First-principles data

Al4Cu3Ru (Cmmm) by DFT (LDA) => average DOS within approximately ±0.2 eV of the Fermi level 0.332 states/eV per atom
ZnPtLa2N (P4/mmm) by optB86b-vdW => average DOS within approximately ±0.2 eV of the Fermi level 0.511 states/eV per atom
Al2NP (P-4m2), -1.6% uniaxial strain along [100] by DFT-PBEsol (remark: doubtful: the average over energy may be far from the value at the Fermi level itself, and can even change the other way) => average DOS within approximately ±0.2 eV of the Fermi level 0.131 states/eV per atom
Ni2LaGe2 (I4/mmm) by DFT-HSE06 => average DOS within approximately ±0.2 eV of the Fermi level 0.520 states/eV per atom
InCuCoTi (F-43m) by AM05 => average DOS within approximately ±0.2 eV of the Fermi level 0.962 states/eV per atom, avg. Fermi velocity v_F 2.350 10⁵ m/s
Ti2ZrS3Se3 (P3m1) by r2SCAN+D3(BJ) => average DOS within approximately ±0.2 eV of the Fermi level 0.135 states/eV per atom
GaZn3Ba (I4mm) by DFT-PBEsol => average DOS within approximately ±0.2 eV of the Fermi level 0.599 states/eV per atom, G_VRH 22.60 GPa, VRH-averaged elastic modulus E 59.33 GPa, elastic stiffness constant C11 102.5 GPa, elastic stiffness constant C12 12.35 GPa, elastic stiffness constant C13 44.21 GPa
Al3Sc2 (P4/m) by r2SCAN-L => average DOS within approximately ±0.2 eV of the Fermi level 0.608 states/eV per atom